{"formula": "YRu2Ga2B", "sg": "P4/mmm", "case": "Co substituting for Ru, 1 in 8", "xc": "BLYP", "remark": "doubtful: it includes the strain energy of another functional's geometry", "substitution energy [eV]": 0.47}
{"formula": "Zr5Ge4", "sg": "P63/mcm", "case": "Ti substituting for Zr (7-fold site), 1 in 20", "xc": "r2SCAN", "substitution energy [eV]": 0.62}
{"formula": "A15 V3Ge", "case": "substitutional indium impurity at the vanadium site (In_V), site fraction 1/24", "xc": "MACE-MPA-0 (machine-learned potential)", "substitution energy [eV]": 1.87}
{"formula": "SiGe", "sg": "P-4m2", "case": "Sn substituting for Ge (next to 2 Ge and 2 Si), 1 in 32", "xc": "r2SCAN", "substitution energy [eV]": 0.47}